Computed values

Calculations on SbAlP₂ (space group R3m) with DFT (PBEsol) yield a softest optical mode frequency at q = 0 (negative if unstable) of 50.42 cm⁻¹.
With EAM (force field), we obtain for Co2CuAl2 (space group R-3m) a softest optical mode frequency at q = 0 (negative if unstable) of 71.35 cm⁻¹.
With DFT (PBE), we obtain for Al₅GaP₆ (space group P31m) a softest optical mode frequency at q = 0 (negative if unstable) of 97.76 cm⁻¹ and a direction-averaged optical dielectric constant of 8.540.
With DFT (PBEsol), we obtain for BAlN₂ (space group P3m1) a softest optical mode frequency at q = 0 (negative if unstable) of 301.6 cm⁻¹, a direction-averaged optical dielectric constant of 4.941, an isotropically averaged refractive index n(λ → ∞) of 2.223 and a Δn (n_e − n_o) of 0.007.
Calculations on HfSnS₄ (space group P3̄m1) ((0001) biaxial strain, ε = -1.2%) with PBE+D3(BJ) yield a softest optical mode frequency at q = 0 (negative if unstable) of 26.15 cm⁻¹ and a direction-averaged optical dielectric constant of 8.437.
With PBE+D4, we obtain for KLiSe (space group P4/nmm) (+1.6% strain along [100], no Poisson relaxation) a softest optical mode frequency at q = 0 (negative if unstable) of 90.03 cm⁻¹, a direction-averaged optical dielectric constant of 4.043 and an isotropically averaged refractive index n(λ → ∞) of 2.011.
Calculations on ScInN2 (space group P3m1) with DFT (PBEsol) yield a softest optical mode frequency at q = 0 (negative if unstable) of 121.7 cm⁻¹ and a direction-averaged optical dielectric constant of 6.930.
With r2SCAN meta-GGA, we obtain for Sn₃Si₇ (space group R3m) a softest optical mode frequency at q = 0 (negative if unstable) of 47.54 cm⁻¹.
Calculations on SnSb7 (space group R3m) with MACE-MPA-0 (machine-learned potential) yield a softest optical mode frequency at q = 0 (negative if unstable) of 43.81 cm⁻¹.
Calculations on GaAl2As3 (space group I-4m2) with DFT (PBE) yield a softest optical mode frequency at q = 0 (negative if unstable) of 79.96 cm⁻¹.
Calculations on 2H-lead diiodide with r²SCAN+rVV10 yield a softest optical mode frequency at q = 0 (negative if unstable) of 59.24 cm⁻¹.
Calculations on Eu2Sc2CAs2 (space group P-6m2) with SevenNet-l3i5 (machine-learned potential) yield a softest optical mode frequency at q = 0 (negative if unstable) of 45.62 cm⁻¹.
Calculations on Ru₂Al₉ (space group P2₁/c) with DFT (PBE) yield a softest optical mode frequency at q = 0 (negative if unstable) of 61.69 cm⁻¹.
Calculations on Hf2Ag (space group I4/mmm) (at 6 GPa) with MACE-MPA-0 (machine-learned potential) yield a softest optical mode frequency at q = 0 (negative if unstable) of 118.9 cm⁻¹.
With PET-MAD-S 1.6 (machine-learned potential), we obtain for ZrTiNb₄Si₁₂ (space group P2) a softest optical mode frequency at q = 0 (negative if unstable) of 153.2 cm⁻¹.
With PET-OMAD-S (machine-learned potential), we obtain for Ti2PdZn (space group P4/mmm) (-3% biaxial strain in the (001) plane) a softest optical mode frequency at q = 0 (negative if unstable) of 121.9 cm⁻¹.
Calculations on TiNb₂N₃ (space group C2/m) with DFT (PBEsol) yield a softest optical mode frequency at q = 0 (negative if unstable) of 57.26 cm⁻¹.
Calculations on LiRh2As (space group Fm-3m) (at 3 GPa) with DFT (PBEsol) yield a softest optical mode frequency at q = 0 (negative if unstable) of 182.5 cm⁻¹.
With PET-OMat-S+D3(BJ) (machine-learned potential), we obtain for LiAl₅S₈ (space group F4̄3m) a softest optical mode frequency at q = 0 (negative if unstable) of 118.2 cm⁻¹.
Calculations on NbVAsP (space group Imm2) with PET-OMat-S (machine-learned potential) yield a softest optical mode frequency at q = 0 (negative if unstable) of 175.0 cm⁻¹.
Calculations on ScY₂O₄Cl (space group P4/mmm) with SevenNet-0 (machine-learned potential) yield a softest optical mode frequency at q = 0 (negative if unstable) of -61.45 cm⁻¹.
With PBE+D3(BJ), we obtain for Al₄Te₂SeS (space group P3m1) a softest optical mode frequency at q = 0 (negative if unstable) of 23.30 cm⁻¹.
With SevenNet-l3i5 (machine-learned potential), we obtain for BiRuTi2O6 (space group R3) a softest optical mode frequency at q = 0 (negative if unstable) of 57.38 cm⁻¹.
With revPBE, we obtain for a freestanding sheet of tungsten(IV) sulfide (both in-plane lattice constants changed by +1%) a softest optical mode frequency at q = 0 (negative if unstable) of 281.0 cm⁻¹.
Calculations on ZrNb₃O₈ (space group C222) with MACE-MPA-0 (machine-learned potential) yield a softest optical mode frequency at q = 0 (negative if unstable) of -73.74 cm⁻¹.
With MACE-MPA-0 (machine-learned potential), we obtain for scandium orthoniobate (space group P4̄m2) a softest optical mode frequency at q = 0 (negative if unstable) of -130.3 cm⁻¹.
With PET-OMAD-S (machine-learned potential), we obtain for beta-tin elemental silicon (space group I4₁/amd) ((001) biaxial strain, ε = -1%) a softest optical mode frequency at q = 0 (negative if unstable) of 146.2 cm⁻¹.
With DFT (PBEsol), we obtain for Zn₂STe (space group P3m1) ((112̄0) biaxial strain, ε = -0.75%) a softest optical mode frequency at q = 0 (negative if unstable) of 44.78 cm⁻¹.
With DFT (PBEsol), we obtain for BaZn₂P₂ (space group P3̄m1) a softest optical mode frequency at q = 0 (negative if unstable) of 72.48 cm⁻¹.
Calculations on ZrO2 (space group P42/nmc) (-2% biaxial strain in the (110) plane) with DFT (PBEsol) yield a softest optical mode frequency at q = 0 (negative if unstable) of 138.5 cm⁻¹, a direction-averaged optical dielectric constant of 5.652 and an isotropically averaged refractive index n(λ → ∞) of 2.377. Experiment gives ZrO2 (tetragonal, P42/nmc) a refractive index of 2.05 (film, visible region, approximate). Experiment gives unstrained ZrO2 (tetragonal, P42/nmc) an electronic permittivity of 4.9 (orientation average).
With SevenNet-l3i5 (machine-learned potential), we obtain for dilithium oxide (space group Fm3̄m) (+3.6% equibiaxial strain in (001), other strain components zero) a softest optical mode frequency at q = 0 (negative if unstable) of 308.2 cm⁻¹.
With GFN1-xTB (tight binding), we obtain for GeSi₃ (space group Fmm2) (-1% [001] uniaxial strain) a softest optical mode frequency at q = 0 (negative if unstable) of 100.8 cm⁻¹.